Calculated properties

[r2SCAN+rVV10] Ba11Sb10 (#71): formation energy from the elements = -1.26 eV per atom